DFT results

A 2D sheet of H2FeO2 (biaxial strain ε_∥ = +1%) was studied in PBEsol, where its maximum spin magnetic moment on a single atom equals 3.613 μ_B, its strain energy equals 0.305 meV per atom and its mean in-plane stress (σ_xx + σ_yy)/2 (negative in compression) equals 0.606 N/m.
Ni2ZnNb2O8 (C2/c) was studied in PBE+U, where its maximum spin magnetic moment on a single atom equals 1.770 μ_B.
KVH3 (Pm-3m) was studied in PBE, where its maximum spin magnetic moment on a single atom equals 1.948 μ_B.
Within LDA, Sr2RuTiO6 (P4/mmm) (remark: doubtful) is found to have a maximum spin magnetic moment on a single atom of 0.145 μ_B.
Gd3MoC7 (Cmcm) was studied in PBE+U, where its maximum spin magnetic moment on a single atom equals 6.990 μ_B.
Within AM05, MnZnO3 (R32) is found to have a maximum spin magnetic moment on a single atom of 2.257 μ_B.
GdInN2 (R-3m) ((0001) in-plane biaxial strain of +2%) was studied in r2SCAN, where its maximum spin magnetic moment on a single atom equals 6.752 μ_B.
Within PBE, Cr2SiO4 (Fddd) (+1.5% uniaxial deformation along [001]) is found to have a maximum spin magnetic moment on a single atom of 2.730 μ_B, a strain energy of 1.920 meV per atom and an applied uniaxial stress (σ > 0 for tension) of 3.670 GPa.